{"compound": "an Al vacancy near the interface of SiO2 on the polar faces of Al0.25Ga0.75N", "system": "1.4 Å into the Al0.25Ga0.75N from interface 2, the N face, (000-1), of Al0.25Ga0.75N against SiO2, at a site bonded to 4 N", "method": "HSE06", "remark": "one site in one model; the defect moves or rebonds away from this site; includes a wider rearrangement of the stack; this method missed its lab check", "Franck–Condon (vertical) charge transition level, +1 → 0, above the Al0.25Ga0.75N valence band edge [eV]": 2.93, "lattice relaxation energy following the vertical +1 → 0 transition [eV]": 1.07, "Franck–Condon (vertical) charge transition level, 0 → +1, above the Al0.25Ga0.75N valence band edge [eV]": 1.12, "lattice relaxation energy following the vertical 0 → +1 transition [eV]": 0.75, "offset ΔQ of the potential energy minima in the configuration coordinate diagram, +1/0 [amu^½ Å]": 3.9}